Au<sub>2</sub>CuSn<sub>3</sub> [P312]
functional: hybrid DFT (HSE06)
density of states within about 0.4 eV of the Fermi level: 0.322 states/eV per atom

δ-AuSn [P63/mmc]
functional: v2-sregTM
density of states within about 0.4 eV of the Fermi level: 0.331 states/eV per atom

Li2IrI3Br3 [P1]
functional: rVV10
density of states within about 0.4 eV of the Fermi level: 0.647 states/eV per atom
shear modulus (Hill average): 6.45 GPa
Young's modulus (Hill average): 17.47 GPa
highest zone-centre vibration of the computed cell: 272.0 cm⁻¹
energy of mixing from Li2IrBr6 and Li2IrI6 in the P-31m structure: -1.571 meV/atom
Poisson's ratio (Hill average): 0.354

NiPtAl<sub>4</sub> [P4/mmm]
functional: DFT (PBEsol)
density of states within about 0.4 eV of the Fermi level: 0.419 states/eV per atom

AgO [P4<sub>2</sub>/mmc]
functional: N12
density of states within about 0.4 eV of the Fermi level: 0.512 states/eV per atom

Zr<sub>6</sub>CuBi<sub>2</sub> [P-62m]
functional: DFT (PBEsol)
density of states within about 0.4 eV of the Fermi level: 0.843 states/eV per atom

MoW2FeS4 [P-1]
functional: DFT (PBEsol)
density of states within about 0.4 eV of the Fermi level: 0.492 states/eV per atom
spin polarisation near the Fermi level: -17.84 %
largest spin moment on one atom: 2.776 μB
energy of mixing from Mo3FeS4 and W3FeS4 in the P-1 structure: -6.73 meV/atom

Ag12InAl3 [P4/mmm], neutral Ag vacancy (site 4 of 5), 32-atom cell
functional: DFT (r2SCAN)
density of states within about 0.4 eV of the Fermi level: 0.313 states/eV per atom